Simulation summary

Within MACE-MPA-0 (machine-learned potential), rhombohedral zinc tin trioxide (R32) is found to have an incompressibility of 157 GPa.